First-principles data

Ti$_{2}$AgGdO$_{6}$ [Cmc2$_{1}$, no. 36]
functional: HSE06, on the structure from r²SCAN, of the electrons alone, at long wavelengths
index of refraction (n): 2.293
optical anisotropy Δn: 0.117

YTiRuO6 [C2/m]
functional: HSE06, of the electrons alone, at long wavelengths
index of refraction (n): 2.307
optical anisotropy Δn: 0.408